According to DFT (LDA), Pb substituting for In in InAlN2 (I-42d) (1 in 8) (remark: doubtful: it includes the strain energy of another functional's geometry) has a substitution energy E_sub of 2.3 eV.